Simulation summary

Zn2BaSi2 (100) surface in I4/mmm, 8.9 Å film
functional: DFT-PBEsol
surface energy: 0.90 J/m2

Zn2ZrHf in P4/mmm, neutral missing Hf atom, 32-atom cell, from the pure elements
functional: DFT-HSE06
remark: doubtful: it includes the strain energy of another functional's geometry
defect formation energy: 1.97 eV

Ga2In3Te5 in I4/mmm
functional: r2SCAN+SOC
remark: doubtful: it includes the strain energy of another functional's geometry
energy of formation: -0.30 eV/atom

Al2In3P4As (010) surface in Imm2, 6.1 Å film
functional: HISS
calculated smallest direct gap: 1.582 eV

RuFe2B3 in R32
functional: HISS
density of states within about 0.4 eV of the Fermi level: 0.247 states/eV per atom
energy of mixing from RuB and FeB in the P-6m2 structure: 54.13 meV/atom

In2Al2P3As in P3m1
functional: DFT-HSE06
calculated smallest direct gap: 2.166 eV

In4P3As in P-4m2, neutral missing As atom, 32-atom cell, from the pure elements
functional: DFT-PBEsol
defect formation energy: 2.47 eV

Ir4Mo11Cd in Immm, close pair
functional: DFT-PBEsol
density of states within about 0.4 eV of the Fermi level: 1.002 states/eV per atom

AlCuNiIr (110) surface in F-43m, 4.1 Å film
functional: HISS
calculated band gap: 0.00 eV

AgGaTe2 in I-42d, Se substituting for Ga, 1 in 8
functional: PET-OMat-S (machine-learned potential)
substitution energy: 1.99 eV

Rh3Cr in Pm-3m, Rh-site Ga, 1 in 24
functional: DFT-r2SCAN
remark: doubtful: a reported test of magnetic order or of stability may not show what is said of it
substitution energy: -0.93 eV

Zn3Cd2S5 (100) surface in C2, 4.4 Å film
functional: PBEsol+D3(BJ)
remark: doubtful: it includes the strain energy of another functional's geometry
surface energy: 1.06 J/m2

TaZr2Ge6 in C222
functional: PET-MAD-S 1.6 (machine-learned potential)
volume: 17.5 Å³/atom

Bi4ZnMgSr2 in I-4m2
functional: DFT-PBEsol
remark: without LO-TO splitting
top optical phonon: 250 cm-1

Al6CuTa in P4/mmm, Cu-site Zn, 1 in 4
functional: optB88-vdW
remark: doubtful: it includes the strain energy of another functional's geometry
substitution energy: 0.36 eV

ZrZn3 in Pm-3m
functional: DFT-r2SCAN
density of states within about 0.4 eV of the Fermi level: 0.609 states/eV per atom